Computed values

LDA run on wurtzite BeO, stress-free finished: unit-cell edge length a = 2.665 Å, unit-cell parameter c = 4.329 Å